Within HSE06, tetragonal PdAuAgIn (space group I4̄m2, #119) is found to have a lowest ω_opt(Γ) (< 0 if imaginary) of 85.56 cm⁻¹.
YGaAl2N4 (space group P-42m) was studied in PET-MAD-S 1.6 (machine-learned potential), where its formation energy from the elements equals -1.23 eV per atom.